Computed values

HSE06 on r2SCAN geometries predicts that an In atom (neighbours O at 2.06, 2.07 and 2.07 Å; nearest metal Ga at 3.05 Å; 1.63 Å from the defect) with the most spin in its sphere at an O vacancy (charge +1; the missing O was bonded to 2 In and 1 Ga; nearest metals In at 1.6 Å, Ga at 1.9 Å, Zn at 2.5 Å, In at 2.8 Å and Ga at 3.0 Å) in low-density amorphous InGaZnO4 (4.75 g/cm³) (remark: not checked against measurements; a learned potential made the glass; this method's Ga and In couplings were 30 to 70% too small in two measured radicals; the isotropic part lacks core polarization; this form is never the stable one in HSE06) has an isotropic ¹¹⁵In HFCC of 1972 MHz, a weakest principal hyperfine coupling to the indium-115 nucleus of 1874 MHz, a ¹¹⁵In hyperfine interaction along the principal axis of second-strongest coupling of 1881 MHz and an A_max(¹¹⁵In) (hyperfine principal value of largest magnitude) of 2161 MHz.